DFT results

| Compound | Symmetry | Method | Result |
|---|---|---|---|
| SrPd2B2C | I4/mmm | DFT (r2SCAN) | avg. Bader vol. (Sr) 16.2 Å^3; avg. Bader vol. (Pd) 17.5 Å^3; avg. Bader vol. (B) 6.1 Å^3; avg. Bader vol. (C) 17.0 Å^3 |
| Hf2Ti4In2N | I4/mmm | DFT (r2SCAN) | avg. Bader vol. (Hf) 18.6 Å^3; avg. Bader vol. (Ti) 13.1 Å^3; avg. Bader vol. (In) 27.4 Å^3; avg. Bader vol. (N) 12.3 Å^3 |
| K4TlY3O8 | R-3m | DFT (r2SCAN) | avg. Bader vol. (K) 18.3 Å^3; avg. Bader vol. (Tl) 17.0 Å^3; avg. Bader vol. (Y) 12.7 Å^3; avg. Bader vol. (O) 15.9 Å^3 |
| LuAgS2 | I41/amd | DFT (r2SCAN) | avg. Bader vol. (Ag) 19.6 Å^3; avg. Bader vol. (Lu) 13.7 Å^3; avg. Bader vol. (S) 25.5 Å^3 |
| Sr2YGaTe5 | Cmc21 | r2SCAN+rVV10 | avg. Bader vol. (Sr) 20.7 Å^3; avg. Bader vol. (Y) 16.4 Å^3; avg. Bader vol. (Ga) 17.6 Å^3; avg. Bader vol. (Te) 44.3 Å^3 |
| LaScTaIr2 | I-4m2 | DFT (r2SCAN) | avg. Bader vol. (La) 22.5 Å^3; avg. Bader vol. (Sc) 10.6 Å^3; avg. Bader vol. (Ta) 17.2 Å^3; avg. Bader vol. (Ir) 28.5 Å^3 |
| WNi6Sb | Pmm2 | DFT (r2SCAN) | avg. Bader vol. (W) 13.9 Å^3; avg. Bader vol. (Ni) 11.1 Å^3; avg. Bader vol. (Sb) 15.7 Å^3 |
| La12Ni5Bi | Immm | DFT (r2SCAN) | avg. Bader vol. (La) 29.8 Å^3; avg. Bader vol. (Ni) 24.4 Å^3; avg. Bader vol. (Bi) 48.0 Å^3 |